Simulation summary

- hydroxylated (001) face of monoclinic-phase HfO2 bearing 7.6 bridging OH groups per square nanometer, surface O atom (bonded to H and 2 Hf; donating an H bond to O; 0.2 Å below the adsorbate-free surface's top heavy atom) beside the adsorbed product of the step O-HfCl3* + H2O → O-HfCl2(OH)* + HCl (earlier: HfCl4 binds at O-H and loses Cl as HCl), coverage 0.95 per nm²: PBEsol ΔSCF on r2SCAN+rVV10 geometries (remark: its lab check passed, but had no case like this; the product may have lower forms) O 1s binding energy (referenced to the vacuum level of the adsorbate-free surface, calibrated to one measured line) 536.26 eV, O 1s binding energy shift relative to the substrate peak 0.86 eV
- silanol-terminated SiO2 (α-cristobalite, (101) face) with 4.9 single ≡Si–OH sites per nm², surface O atom (bonded to Si, and to Si of the adsorbate; 0.3 Å below the adsorbate-free surface's top heavy atom) beside the adsorbed product of the step O-SiH3* + H2O2 → O-SiH2(OOH)* + H2 (earlier: SiH3(NiPr2) binds at O-H and loses NiPr2 as HNiPr2), coverage 0.61 per nm²: r2SCAN ΔSCF on r2SCAN+rVV10 geometries (remark: its lab check passed, but had no case like this; the product may have lower forms) O 1s binding energy (referenced to the vacuum level of the adsorbate-free surface, calibrated to one measured line) 538.06 eV, O 1s binding energy shift relative to the substrate peak 0.08 eV, initial-state contribution to the substrate-referenced oxygen 1s binding-energy shift 0.03 eV, final-state term of ΔE_B(O 1s) relative to the substrate peak 0.05 eV